{"compound": "a free-standing (001) film of 6 cation layers cut from antipolar orthorhombic (Pbca) HfO2", "system": "indexed on a 10.0 × 5.2 × 5.0 Å cell, at -3% biaxial strain, bare", "method": "one-shot HSE06 on r2SCAN+rVV10 orbitals and geometries", "remark": "not checked against measurements", "surface energy (mean of both faces, relative to the equally strained crystal) [J/m²]": 1.83, "energy relative to the unstrained bulk monoclinic (P21/c) phase [meV per cation]": 627.1, "parent-crystal energy at the film's strain, referenced to the bulk monoclinic P21/c phase at zero strain [meV per cation]": 160.2}
{"compound": "free-standing ZrO₂ slab (parent phase: monoclinic P21/c, orientation: (-101), cation layers: 8)", "system": "2×1 surface cell, no adsorbates", "method": "LDA on r2SCAN+rVV10 geometries", "remark": "not checked against measurements", "surface energy (mean of both faces) [J/m²]": 1.52, "energy difference E − Em (m: bulk monoclinic P21/c phase) [meV per cation]": 418.7, "magnitude of the vacuum potential step across the slab [eV]": 0.00}
{"compound": "a free-standing (-101) film of 6 cation layers cut from monoclinic (P21/c) Hf0.5Zr0.5O2", "system": "Hf and Zr in alternate planes, bare", "method": "HSE06 on r2SCAN+rVV10 geometries", "remark": "not checked against measurements", "surface energy (mean of both faces) [J/m²]": 1.36, "energy difference E − Em (m: bulk monoclinic P21/c phase) [meV per cation]": 496.7, "magnitude of the vacuum potential step across the slab [eV]": 0.00}